Task: estimate the rev-vdW-DF2 result for a sulfur dopant on a tellurium site (S_Te) in PtZrSe₃Te (No. 156) (1 in every 4 substituted).
Answer: DOS near E_F (about ±0.4 eV) 0.208 states/eV per atom

Task: estimate the DFT-LDA result for Al substituting for Si (site 3 of 4) in Si4GeSn3 (R3m) (25% Al).
Answer: DOS near E_F (about ±0.4 eV) 0.195 states/eV per atom